First-principles data

Q: What does r²SCAN on r²SCAN+rVV10 geometries give for a vacuum-separated Hf0.5Zr0.5O2 (110) slab containing 8 cation layers and constructed from the monoclinic structure (space group P21/c) (Hf and Zr in alternate planes, with 4 H2O taken up on each face per 38 Å² cell) (remark: not checked against measurements)?
A: The ΔE vs. bulk m-phase (P21/c) and free H2O at 0 K is -188.7 meV per cation and the total energy of the corresponding bulk phase relative to the bulk m-phase (P21/c) is 0.3 meV per cation.